First-principles data

- TiNi5Cu2 (I4/mmm, tetragonal), (100)-oriented surface, 5.4 Å slab: DFT (PBEsol) surface energy 2.47 J/m2
- SrAg5Se4 (Immm), (100) surface, 8.4 Å film: hybrid DFT (HSE06) (remark: doubtful: it includes the strain energy of another functional's geometry) surface energy 0.29 J/m2
- ScZr2Co (Pnma, orthorhombic), (100)-oriented surface, 9.2 Å slab: DFT (LDA) (remark: doubtful: it includes the strain energy of another functional's geometry) surface energy 2.04 J/m2
- InAuAs2 (C2/m), (010) surface, 3.7 Å film: DFT (PBEsol) surface energy 0.53 J/m2
- Y4Ag2ZnAl (R-3m), (10-10) surface, 4.4 Å film: DFT (r2SCAN) surface energy 1.21 J/m2
- PdSnS (Pca21), (010) surface, 6.1 Å film: PET-MAD-S 1.6 (machine-learned potential) surface energy 0.91 J/m2
- KZnSb (P6_3/mmc, hexagonal), (11-20)-oriented surface, 9.0 Å slab: DFT (r2SCAN) surface energy 0.47 J/m2
- RhZn2Al6 (P-62m, hexagonal), (10-10)-oriented surface, 6.1 Å slab: MACE-MPA-0 (machine-learned potential) surface energy 0.94 J/m2
- Hf4ZrC2N3 (C2/m, monoclinic), (100)-oriented surface, 18.6 Å slab: DFT (r2SCAN) surface energy 2.90 J/m2
- FePtCu2 (I-4m2), (100) surface, 5.5 Å film: r2SCAN+rVV10 (remark: doubtful: it includes the strain energy of another functional's geometry) surface energy 2.29 J/m2
- SrAu3 (R-3m), (10-10) surface, 12.1 Å film: DFT (PBEsol) surface energy 0.87 J/m2
- MgAgCu2 (I-4m2, tetragonal), (100)-oriented surface, 3.8 Å slab: hybrid DFT (HSE06) (remark: doubtful: it includes the strain energy of another functional's geometry) surface energy 1.03 J/m2
- SnGeSeTe (R3m, rhombohedral), (11-20)-oriented surface, 6.3 Å slab: DFT (PBEsol) surface energy 0.44 J/m2
- TiVGe (Pnma, orthorhombic), (001)-oriented surface, 4.0 Å slab: DFT (PBEsol) surface energy 2.51 J/m2
- BaSc2As2 (I4/mmm, tetragonal), (101)-oriented surface, 8.3 Å slab: SCAN+rVV10 (remark: doubtful: it includes the strain energy of another functional's geometry) surface energy 0.98 J/m2
- Hf3Ge2 (P4/mbm, tetragonal), (101)-oriented surface, 8.1 Å slab: DFT (PBEsol) surface energy 2.32 J/m2